Computed values

Hf-Ir compound HfIr3 (#221) by HSE06 -> density of states within about 0.4 eV of the Fermi energy 0.517 states/eV per atom
Sc8CAs3S3 (#166), Ge_As, 1 in 6 by r2SCAN+D3(BJ)-ATM -> density of states within about 0.4 eV of the Fermi energy 0.499 states/eV per atom
Sc4IrBi2 (C2/c) by LDA -> density of states within about 0.4 eV of the Fermi energy 0.724 states/eV per atom
HfTi4C5 (hafnium titanium carbide) (#12), V_Ti^× (site 1 of 2), 30-atom cell by r²SCAN -> density of states within about 0.4 eV of the Fermi energy 0.260 states/eV per atom
ZrTi3Ge2 (I4mm), neutral Zr vacancy, 30-atom cell by WC -> density of states within about 0.4 eV of the Fermi energy 1.062 states/eV per atom
Sc4As3Te (#65), S_Te, 1 in 4 by HSE06 -> density of states within about 0.4 eV of the Fermi energy 0.224 states/eV per atom
Ta-Mo compound Ta8Mo (#139), N_i^×, 27-atom cell by r²SCAN (remark: doubtful) -> density of states within about 0.4 eV of the Fermi energy 0.996 states/eV per atom
Ba2Au4ZnGe3 (barium gold zinc germanide) (#115) by HSE06 -> density of states within about 0.4 eV of the Fermi energy 0.352 states/eV per atom, GH 30.03 GPa, Young's modulus (Voigt–Reuss–Hill average) 78.52 GPa, C11 118.0 GPa, C12 27.41 GPa, C13 54.95 GPa
Ti-Ru-Ir-Co compound TiRu2IrCo4 (#12), Zn_Co (site 1 of 3), 1 in 16 by HISS (remark: doubtful: the cells may be in different spin or electronic states, so their differences needn't come from the stated change) -> density of states within about 0.4 eV of the Fermi energy 0.331 states/eV per atom, total magnetic moment per cell 33.18 μ_B
Ta-Nb-W compound TaNb3W4 (#47) by AM05 -> density of states within about 0.4 eV of the Fermi energy 0.742 states/eV per atom
Fe-Ir-Ga compound FeIr2Ga4 (#12) by HSE06 -> density of states within about 0.4 eV of the Fermi energy 0.253 states/eV per atom, spin polarization near EF -23.84 %, largest on-site spin moment 3.116 μ_B
YHf2Zr3N6 (yttrium hafnium zirconium nitride) (#2), N_i^×, 36-atom cell by SCAN+rVV10 -> density of states within about 0.4 eV of the Fermi energy 0.253 states/eV per atom
Cu2TiTe3 (copper titanium telluride), I_Te (next to 3 Cu and 2 Ti) in a sheet, 16.7% I by r2SCAN-L -> density of states within about 0.4 eV of the Fermi energy 0.617 states/eV per atom
Hf6Ta2C5N3 (Pm), neutral N vacancy (site 2 of 3), 32-atom cell by r²SCAN -> density of states within about 0.4 eV of the Fermi energy 0.263 states/eV per atom
Cr3C2 (chrome carbide) (#63), Sb_Cr (site 1 of 2), 1 in 18 by r2SCAN+rVV10 -> density of states within about 0.4 eV of the Fermi energy 0.741 states/eV per atom
Ni-Au-Ag-In compound Ni6AuAg3In2 (#156), Au_i^×, 36-atom cell by AM05 -> density of states within about 0.4 eV of the Fermi energy 1.015 states/eV per atom
Nb2AlSb3 (P-4m2) by PBEsol -> density of states within about 0.4 eV of the Fermi energy 0.285 states/eV per atom
Cu-In compound Cu2In3 (#164), Zn_In (11-fold site), 1 in 18 by N12 -> density of states within about 0.4 eV of the Fermi energy 0.338 states/eV per atom
CaSc2Zr3N6 (calcium scandium zirconium nitride) (#2) by LDA -> density of states within about 0.4 eV of the Fermi energy 0.203 states/eV per atom
Sn3CuAg2 (R-3c) by AM05 -> density of states within about 0.4 eV of the Fermi energy 0.377 states/eV per atom
1T-VS2 (P-3m1) by rVV10 -> density of states within about 0.4 eV of the Fermi energy 0.629 states/eV per atom, spin polarization near EF 10.03 %, largest on-site spin moment 0.565 μ_B
Hf2ZrC2N (#156) by SCAN -> density of states within about 0.4 eV of the Fermi energy 0.161 states/eV per atom
Hf-Ta-Fe compound HfTaFe4 (#216), V_Ta^×, 24-atom cell by PBEsol -> density of states within about 0.4 eV of the Fermi energy 1.022 states/eV per atom, spin polarization near EF -5.95 %, largest on-site spin moment 1.734 μ_B
LaPdSi (lanthanum palladium silicide) (#198), Y_La, 1 in 8 by PBEsol -> density of states within about 0.4 eV of the Fermi energy 0.541 states/eV per atom
La2AuZnSi2 (lanthanum gold zinc silicide) (#187), K_La, 1 in 8 by PBEsol -> density of states within about 0.4 eV of the Fermi energy 0.540 states/eV per atom
LaY2ScP4 (lanthanum yttrium scandium phosphide) (#10), V_Sc^×, 32-atom cell by r2SCAN+SOC -> density of states within about 0.4 eV of the Fermi energy 0.348 states/eV per atom
BaRu2Ge2 (Fddd), neutral Ru-on-Ge antisite, 30-atom cell by r²SCAN -> density of states within about 0.4 eV of the Fermi energy 0.435 states/eV per atom
MoMnInC (molybdenum manganese indium carbide) (#164), vanadium atom occupying a Mn lattice site, 1 in 8 by r²SCAN -> density of states within about 0.4 eV of the Fermi energy 0.432 states/eV per atom, spin polarization near EF -8.37 %, total magnetic moment per cell 20.69 μ_B, largest on-site spin moment 2.996 μ_B
Ni-Ag-Sn compound Ni3Ag3Sn2 (#25), V_Sn^× (site 2 of 2), 32-atom cell by r²SCAN -> density of states within about 0.4 eV of the Fermi energy 0.622 states/eV per atom
Y-Pd-In compound YPd9In2 (#123), Ag_Pd (site 4 of 4), 1 in 18 by HSE06 -> density of states within about 0.4 eV of the Fermi energy 0.340 states/eV per atom
SrNi3Al2 (P6/mmm) by HSE06 -> density of states within about 0.4 eV of the Fermi energy 0.280 states/eV per atom
C15 ScIr2 (#227), V_Sc^×, 24-atom cell by PBEsol -> density of states within about 0.4 eV of the Fermi energy 0.807 states/eV per atom